Within PBE0-D3(BJ), the gas-phase reaction CoI → Co + I (remark: spin-orbit coupling is treated only roughly) is found to have a Co-I internuclear distance to the outgoing ligand in the undissociated reactant of 2.386 Å, a sum of Wiberg-Mayer bond orders to the leaving ligand of 0.86, a reciprocal of the compliance constant of the bond that breaks of 164 N/m, a q_Bader(leaving ligand) in the reactant of -0.45 e and a bond snapping energy (electronic, unrelaxed fragments) of 277 kJ/mol.